crystal	system	method	remark	result
CN adsorbed on Ru(10-15)	-	optB88-vdW//rev-vdW-DF2	the same calculation in rev-vdW-DF2 missed its lab check	formation energy taking CH4(g), NH3(g) and H2(g) as reference states 0.80 eV
an interstitial O2 molecule in amorphous InGaZnO4 of low density (5.53 g/cm³)	at a site beside a void where it rests at charge 0 as a triplet O2 molecule, with O bonded to no metal, and O bonded to no metal, Fermi level at the conduction band minimum, against O2 gas	HISS	a learned potential made the glass; not checked against measurements, and a related check on crystals missed; without dispersion; one site in one model	charged-state formation energy (q = 0) 0.55 eV; charged-state formation energy (q = -2) -1.28 eV
Rh(cyclo[CH2CHCHCHCHCH]) adsorbed on Rh(211)	-	optB88-vdW//rev-vdW-DF2	the same calculation in rev-vdW-DF2 missed its lab check	formation energy w.r.t. Rh(s) + CH4(g) + H2(g) 4.22 eV
MoO(PhEt) adsorbed on Mo(111)	PhEt: ethylbenzene	rev-vdW-DF2	this method missed its lab check	formation energy (reference phases: Mo(s), CH4(g), H2O(g), H2(g)) 3.82 eV